When an O atom (neighbours Ga at 1.87 Å (which has 4 O), Zn at 1.99 Å (4 O), In at 2.04 Å (5 O)) in InGaZnO4 quenched into the amorphous state at 3 K ps⁻¹ (melt-quench model no. 2, without defects) is calculated with r²SCAN ΔSCF (remark: not checked against measurements; a learned potential made the glass), the O 1s chemical shift in binding energy, referenced to the average of all O sites in the defect-free film is 0.19 eV.
We ran HSE06 ΔSCF on r²SCAN geometries on Pt(i) in low quartz (SiO2) (charge 0, atom: O with 2 Si at 1.64 to 1.80 Å and 1 Pt at 2.01 Å, 2.0 Å from the defect) (remark: such values missed their lab check) and found that its O 1s core-level shift relative to the perfect crystal is 0.02 eV.
When an O atom (bonded to 2 Hf at 1.91 to 1.98 Å with an angle of 155°; 3.1 Å into the amorphous HfO2 from the interface) in a stack of amorphous Al2O3 with an amorphous HfO2 overlayer is calculated with PBEsol ΔSCF on HSE06 geometries (remark: atoms' shifts narrowly missed their lab check; one small model of the interface), the O 1s CLS vs. mean BE inside a-HfO2 is -0.56 eV, the O 1s binding-energy shift in the initial-state approximation, referenced to the mean line inside the amorphous HfO2 layer is -0.59 eV and the O 1s final-state shift vs. the mean BE inside the a-HfO2 layer is 0.03 eV.
When interstitial O in monoclinic ZrO2 (P21/c) (charge -2, atom: O with 3 Zr at 2.09 to 2.20 Å and 5 O at 2.36 to 2.62 Å, part of the defect) is calculated with HSE06 ΔSCF on r²SCAN geometries (remark: such values missed their lab check), the O 1s core-level shift with respect to the site-averaged pristine bulk value is -1.39 eV.
We ran r²SCAN ΔSCF on a nearest-neighbor C(O)–V(O) pair in α-Al2O3 (R-3c) (charge 0, atom: O with 4 Al at 1.78 to 2.15 Å, 2.6 Å from the defect) (remark: such values missed their lab check) and found that its O 1s core-level shift relative to the perfect crystal is -0.98 eV, its initial-state component of the oxygen 1s XPS chemical shift, referenced to the defect-free host is -0.77 eV and its final-state contribution to the O 1s core-level shift relative to the perfect crystal is -0.21 eV.
When an O atom (neighbours Ga at 1.81 Å (which has 4 O), Ga at 1.82 Å (4 O), Zn at 2.30 Å (5 O); 2.85 Å from the defect) at interstitial H (charge -1; as H on metal; nearest metals Zn at 1.7 Å, Zn at 2.1 Å, Ga at 2.5 Å, In at 3.2 Å and Zn at 3.4 Å) in amorphous indium gallium zinc oxide with an atomic ratio of In:Ga:Zn = 1:3:2 is calculated with HSE06 ΔSCF on r²SCAN geometries (remark: not checked against measurements; a learned potential made the glass; usually not the lowest form at this charge; without the cell's charged background, about 0.2 eV higher per unit of positive charge), the O 1s chemical shift in binding energy, referenced to the average of all O sites in the defect-free film is -0.12 eV.
When interstitial B in monoclinic HfO2 (P21/c) (charge +3, atom: O with 1 B at 1.43 Å and 3 Hf at 2.18 to 2.32 Å, 1.4 Å from the defect) is calculated with HSE06 ΔSCF on r²SCAN geometries (remark: such values missed their lab check), the ΔE_B(O 1s) relative to the same site in the perfect lattice is 2.29 eV and the O 1s core-level shift with respect to the site-averaged pristine bulk value is 2.03 eV.
We ran HSE06 ΔSCF on an O atom (bonded to 2 Hf at 2.03 to 2.34 Å and 1 Zr at 2.19 Å; 2.9 Å into the orthorhombic Hf0.5Zr0.5O2 from the interface) in a stack of o-Hf0.5Zr0.5O2(100) on a-SiO2 (remark: atoms' shifts narrowly missed their lab check; one small model of the interface; the alloy is an ordered stand-in) and found that its O 1s photoelectron peak shift in binding energy, zeroed at the mean line within the orthorhombic Hf0.5Zr0.5O2 film is -0.41 eV.
We ran PBEsol ΔSCF on HSE06 geometries on an O atom (bonded to 3 Al at 1.73 to 2.01 Å; 1.4 Å from the defect's centre; 2.3 Å into the amorphous Al2O3 from the interface) at an O vacancy with added 2 H (charge +2; 1.4 Å into the amorphous Al2O3 from the interface) in a stack of amorphous InGaZn4O7 with an amorphous Al2O3 overlayer (remark: atoms' shifts narrowly missed their lab check; one small model of the interface; includes a wider rearrangement of the stack) and found that its change in the same atom's O 1s binding energy on introducing the defect is 1.58 eV, its contribution of initial-state effects to the oxygen 1s XPS shift compared with the same atom without the defect is 1.67 eV and its ΔE_B^final(O 1s), screening term only, vs. the same atom without the defect is -0.09 eV.
When an O atom (in C9H9O3Ru; bonded to C, and to Ru of the surface; one of 2 alike) of the adsorbed product of the step Ru(dmbd)(CO)3 → C9H9O3Ru* + H* (Ru(dmbd)(CO)3 dissociates at a C-H bond of one of the diene's methyls; dmbd = 2,3-dimethylbutadiene) on Ru(0001), with a quarter layer of O in hcp hollows (2×2) (coverage 0.99 per nm²) is calculated with r²SCAN ΔSCF on r²SCAN+rVV10 geometries (remark: not checked against measurements; the product may have lower forms), the ΔBE(O 1s) vs. O bonded to C in Ru(dmbd)(CO)3(g) (adsorbate-free surface work function added) is -2.98 eV, the initial-state part of the O 1s shift (relative to O bonded to C in gaseous Ru(dmbd)(CO)3, after adding the adsorbate-free surface's work function) is -0.02 eV and the final-state (screening) part of the O 1s shift (relative to O bonded to C in gaseous Ru(dmbd)(CO)3, after adding the adsorbate-free surface's work function) is -2.96 eV.
When an O atom (bonded to 1 B at 1.42 Å, 1 Ti at 2.06 Å and 1 Hf at 2.12 Å; bonded to the added B; 1.9 Å into the amorphous HfO2 from the electrode's outer plane) at interstitial B (2.4 Å into the amorphous HfO2 from the electrode's outer plane) in a stack of TiN(001)/a-HfO2/TiN(001) MIM structure with 5.2 added oxygen atoms per nm² is calculated with r²SCAN ΔSCF (remark: atoms' shifts narrowly missed their lab check; one small model of the interface; the stack has a lower, rebuilt form; includes a wider rearrangement of the stack; the shift's zero is unsure by a few tenths of an eV), the shift in the oxygen 1s core-electron binding energy from its mean between 3 and 5.5 Å from the metal in defect-free amorphous HfO2 is 1.64 eV.
When Au(Zn) in zincite (ZnO) (charge -1, atom: O with 3 Zn at 1.90 to 1.91 Å, 2.7 Å from the defect) is calculated with PBEsol ΔSCF on r²SCAN geometries (remark: such values missed their lab check), the O 1s core-level shift relative to the perfect crystal is -1.25 eV.